At the GGA-PBEsol level, Si2SnGe [P4/mmm] (remark: doubtful) shows a SiSn–SiGe mixing energy (Fm-3m endmembers as reference) of 52.17 meV/atom.